Simulation summary

crystal & symmetry & functional & excess of the least direct gap over the band gap by DD-r2SCANH [eV] \\
\hline
Zn2GaSbN4 & Pna21 & DD-r2SCANH with spin-orbit coupling & 0.00 \\